First-principles data

Calculations on the Mo_{Hf} defect in m-hafnium oxide (μ_tot(q = 0) = 2 μB, μ_tot(q = -1) = 3 μB) with HSE06 (remark: such values missed their lab check) yield an E_rel (q = 0, from the q = -1 geometry) of 1.32 eV, an electron–phonon coupling strength (Huang–Rhys factor) in charge state 0, from the geometry of charge state -1 of 31, an accepting-mode phonon energy ħΩ for charge state 0, along the 0/-1 configuration coordinate of 37 meV, an E_rel (q = -1, from the q = 0 geometry) of 1.43 eV, an electron–phonon coupling strength (Huang–Rhys factor) in charge state -1, from the geometry of charge state 0 of 41 and an accepting-mode phonon energy ħΩ for charge state -1, along the 0/-1 configuration coordinate of 30 meV.
With rev-vdW-DF2, we obtain for the reaction C2H5* → C2H4* + H* on Si-terminated ZrSi2(021) (axes c < a < b) (remark: this method missed its lab check) an activation energy from the adsorbed reactant of 1.58 eV.
With PBE0-D3(BJ), we obtain for the gas-phase reaction GaMe2(NiPr2) → GaHMe2 + iPrN=CMe2 (remark: not checked against measurements) a ΔH‡_298K for a single step of 131.0 kJ mol⁻¹ and an entropy of activation at 298 K and 1 bar (one step) of -11 J/(mol K).
With rev-vdW-DF2, we obtain for the AlH3 adsorbate on W(110) a ΔE_ZPE upon adsorption of 0.08 eV, a q_ads (Bader) of -0.15 e, a ΔΦ upon adsorption (1 adsorbate per 1.14 nm²) of 0.08 eV and a maximum harmonic vibrational wavenumber of the adsorbate of 1897 1/cm.
With r2SCAN+rVV10, we obtain for one N2 molecule in amorphous Al2SiO5 (at one cell's lowest site, centred 2.39 Å from the nearest atom of the undisturbed glass, closest contact N to Al 2.24 Å) (remark: not checked against measurements; a learned potential made the glass; bonds of the glass change) a solution energy E_sol (gas-phase reference, negative = bound) of 0.10 eV and a zero-point energy correction to the solution energy of 0.06 eV.
With harmonic transition-state theory on rev-vdW-DF2, we obtain for the reaction PH* → H* + P* on Ni/Si-terminated NiSi(111) (remark: this method missed its lab check on barriers) a log10(kf/s⁻¹) at 200 °C of 12.0, a log10(kf/s⁻¹) at 300 °C of 12.2, a log10(kf/s⁻¹) at 400 °C of 12.4 and a common logarithm of the rate constant of the back reaction in s⁻¹ per site, at 300 °C and unit coverages of 4.8.
Calculations on aqueous Si-O scission with OH⁻ as the etching species (Si(OSiH3)2(OCH3)-OSiH3 cluster for SiO2) (associative pathway, 3 additional explicit waters, etchant concentration 1 mol/L) with PBE0-D3(BJ)/SMD//B3LYP-D4 (remark: this method missed its lab check; the change with temperature is unreliable) yield a log10 of the Eyring rate constant per bond (s⁻¹) at 80 °C and 1 M etchant of 2.0.
Calculations on an O atom (bonded to 3 Ga at 1.83 to 1.93 Å) in Ga2O3 in the amorphous state (defect-free, melt-quenched sample 1) with r2SCAN with semicore states (remark: such values missed their lab check; a learned potential made the glass) yield an oxygen-17 quadrupolar coupling C_Q of 5.74 MHz.
Calculations on one Ne atom in hydrogenated amorphous silicon-carbon alloy (a-SiC:H) with 42 at.% H (model composition Si40C44H60) (transition state at the bottleneck of one cell, ring of 12 Si and 12 C atoms, centered 1.52 Å from the nearest atom of the unperturbed glass, shortest contact Ne–H 1.95 Å) with r2SCAN+rVV10 (remark: the glass is a bond-switching model) yield an ω_harm of the guest (highest mode, fixed host) of 310 1/cm and a 2nd highest harmonic frequency from the guest-only partial Hessian of 210 1/cm.
Calculations on OH⁻-induced rupture of the Si–Cl bond of Si(OH)3-Cl in aqueous media (direct reaction in 1 M etchant without forming an adduct, 3 extra explicit solvent waters) with ωB97M-V/SMD//B3LYP-D4 (remark: this method missed its lab check) yield a Gibbs free energy of the reactant complex relative to the separated reactants at 25 °C of -29.0 kJ mol⁻¹, a free-energy barrier from the separated reactants at 25 °C for forming Si–O and breaking Si–Cl with 2 H transfers of 7.3 kJ mol⁻¹ and a ΔG(separated reactants → product complex) at 25 °C of -119.2 kJ mol⁻¹.
Calculations on the P_{Si} defect in hafnon (hafnium silicate) (charge 0, spin 1/2, about C2 symmetry, nucleus: O with 1 Si at 1.63 Å and 2 Hf at 2.12 to 2.26 Å, 3.31 Å from the atom with the most spin, mean of 2 alike) with PBEsol on HSE06 geometries (remark: this charge is never the stable one) yield an isotropic hyperfine interaction with the oxygen-17 nucleus of -7.67 MHz, an anisotropic part b of the ¹⁷O hyperfine interaction (A∥ = a_iso + 2b) of -0.79 MHz, a nuclear quadrupole coupling constant of ¹⁷O of -2.42 MHz and a net unpaired spin inside the atomic Voronoi polyhedron of 0.015 electrons.
With rev-vdW-DF2, we obtain for the surface dissociation step CHCHCHCHCHCH(ad) → 2 CHCHCH(ad) on copper(111) (remark: this method missed its lab check) an activation energy from the adsorbed reactant of 1.61 eV.
With transition-state theory on optB88-vdW//r2SCAN+rVV10, we obtain for the reaction [C4H9S]* + HfI4 → I* + [C4H9S]HfI3 at a full inhibitor layer of butanethiol (bound by BuSH → C4H9S* + ½ H2; 5.7 per nm²) on bare Ru(0001) slab (A = 1.57 nm², P = 10 Pa) (remark: not checked against measurements; the separated products may be too high; with estimated vibrations) a lg(k_des/s⁻¹) for gaseous product desorption, T = 250 °C of 12.2.
Calculations on fluorine interstitial (F_i) in amorphous In-Ga oxide with In:Ga = 1:5 (site where it relaxes to a fluoride ion in the -1 charge state, F coordinated to Ga (1.99 Å) and In (2.20 Å), Fermi level at the CBM, relative to ½F2) with HSE06 (relaxed in HSE06) (remark: a learned potential made the glass; not checked against measurements; one site in one model) yield a formation energy in charge state -1 of -3.65 eV.
Calculations on one Cl atom captured by the Al monovacancy in tetragonal Ru2Al3 in I4/mmm (lowest-energy Al site, Cl coordinated by 4 Ru and 5 Al, vacancy formation energy included, Cl referenced to Cl2 gas and Al to the pure element) with r2SCAN+rVV10 on rescaled r2SCAN geometries (remark: not checked against measurements) yield a solution energy without ZPE correction of 2.75 eV and a solution energy including r2SCAN zero-point energy of 2.79 eV.
Calculations on the reaction CH3F* → CH3* + F* on Si-terminated PtSi(011) (axes b < a < c) with r2SCAN+rVV10//rev-vdW-DF2 (remark: not checked against measurements) yield a ΔE of reaction with adsorbates at infinite separation of -3.73 eV.